{"formula": "SbI3F6", "sg": "#5", "xc": "optB86b-vdW", "binding energy of chains [meV/Å]": 92, "free chain's energy above the lowest solid [meV/Å]": 157}
{"formula": "SbBrCl6", "sg": "#12", "xc": "optB86b-vdW", "binding energy of chains [meV/Å]": 122, "free chain's energy above the lowest solid [meV/Å]": 149}
{"formula": "IrO(NO3)2", "sg": "#15", "xc": "r2SCAN+rVV10", "binding energy of chains [meV/Å]": 116}
{"formula": "SbI2Cl7", "sg": "#2", "xc": "optB86b-vdW", "binding energy of chains [meV/Å]": 107, "free chain's energy above the lowest solid [meV/Å]": 152}